HSE06 run on CdIn₂Se₄ [No. 87] (remark: without LO-TO splitting) finished: highest zone-center phonon = 235 cm-1
PBEsol run on Sc₆Sn₂N [No. 225] finished: computed band gap = 0.0 eV
SCAN+rVV10 run on Pb₂CdSnSe₄ [No. 160], uniaxially strained by -1.6% along [0001] finished: energy relative to the unstrained cell = 1.301 meV/atom, uniaxial stress, positive in tension = -0.758 GPa
revM11 run on Sr₂CdSb₂ [No. 36], uniaxially strained by -0.5% along [001] finished: computed smallest direct gap = 5.145 eV
PET-OMat-S (machine-learned potential) run on RePt₈ [No. 139] finished: bulk modulus = 249 GPa
PET-OMat-S (machine-learned potential) run on YAuZn₂Ge [No. 107] finished: shear modulus (Hill average) = 37.77 GPa, Young's modulus (Hill average) = 98.71 GPa, elastic constant C11 = 125.0 GPa, elastic constant C12 = 64.28 GPa, elastic constant C13 = 59.51 GPa, elastic constant C33 = 150.9 GPa
PBEsol+SOC run on AlNiF₆ [No. 148] finished: density of states within about 0.2 eV of the Fermi level = 0.669 states/eV per atom, largest spin moment on one atom = 0.835 μB, largest orbital moment on one atom, in size = 0.051 μB
LDA run on HgTlAs₃O₆ [No. 146] finished: volume = 19 Å³/atom